Computed values

r2SCAN run on U₅CN₃ (P3m1, trigonal) finished: atomic volume = 15.2 Å³/atom
PBE run on Nb₂Co₂AlSb (I4̄2d, tetragonal) finished: heat of formation = -0.40 eV per atom
r2SCAN+rVV10 run on B₂SeS (R3̄m, rhombohedral) finished: heat of formation = -0.33 eV per atom
r2SCAN+U+rVV10 run on PbFeBr₄ (C2/m, monoclinic) finished: theoretical density = 5.29 g/cm^3, E_hull (compound itself excluded from the hull) = 53 meV atom⁻¹
r2SCAN run on CsAu (P63/mmc) finished: total magnetic moment per atom = 0.00 μB/atom
r2SCAN run on Nb₂ZnC (P6₃/mmc, hexagonal) finished: heat of formation = -0.43 eV per atom
r2SCAN run on LiMn₂Sb₂ (P4̄m2, tetragonal) finished: heat of formation = -0.23 eV per atom
r2SCAN run on double perovskite La₂NiRuO₆ finished: current spin polarization along the optimal direction = 0.0 %, maximal altermagnetic spin-splitting energy = 0.00 eV, avg. altermagnetic splitting ΔE_avg = 0.000 eV, E(lowest non-altermagnetic order) − E(lowest altermagnetic order) = -5.8 meV per magnetic atom
r2SCAN run on RbPd₂H₂ (I4/mmm, tetragonal) finished: atomic volume = 17.0 Å³/atom
r2SCAN run on CoNi₅Ga (Cm, monoclinic) (remark: the magnetic order is undecided) finished: total magnetic moment per atom = 0.61 μB/atom
r2SCAN+U run on Rb₂MnF₅ (Cmc2₁, orthorhombic) finished: theoretical density = 3.49 g/cm^3, E_hull (compound itself excluded from the hull) = 25 meV atom⁻¹
r2SCAN+U run on Na₂NiRhO₆ (C2/c, monoclinic) finished: atomic volume = 13.3 Å³/atom